Calculated properties

Compound & Symmetry & Case & Method & Theoretical band gap [eV] & measured \\
\hline
AgAl$_2$Se$_3$I & #8 & - & HSE06 hybrid DFT & 2.40 & - \\
wurtzite BeTe & - & at 4 GPa & DD-r2SCANH & 3.04 & BeTe (F-43m) at ambient pressure: band gap 2.8 eV (indirect) \\